crystal & functional & remark & reaction barrier measured from the adsorbed reactant [eV] \\
\hline
CH3CH2CH2CH2* → CH3CH2CHCH2* + H* on Ru(10-11) & r²SCAN+rVV10//rev-vdW-DF2 & the same calculation in rev-vdW-DF2 missed its lab check & 0.19 \\
CH3C(C)O* → CH2C(C)O* + H* on Mo(321) & rev-vdW-DF2 & this method missed its lab check & 0.61 \\